CaScMg6 (space group P4/mmm, tetragonal) by r2SCAN -> Sc quadrupolar coupling magnitude 2.37 MHz, Sc NQR frequency ν_NQR (highest line) 0.509 MHz
ordered NaGa0.5Al0.5Te2 (space group I-4, tetragonal) by r2SCAN+rVV10 -> Al quadrupolar coupling magnitude 4.52 MHz, Al NQR frequency ν_NQR (highest line) 1.36 MHz, Vzz at the Te nucleus -30.4 ×10²¹ V/m², asymmetry parameter of the electric field gradient at Te 0.97